Computed values

GGA-PBEsol predicts that the band of the rock of CH3 bonded to C (mixed with the twist of CH2 bonded to C and Zn; the 5th highest in wavenumber of 5 such; one mode per cell) at the reacting site after the step ZnEt2 → ZnEt* + Et* on pristine Mo(110) slab (1.1 nm² cell) (remark: not checked against measurements; the product may have lower forms) has an IR band intensity per simulation cell (electric field along the surface normal) of 0.1 km/mol.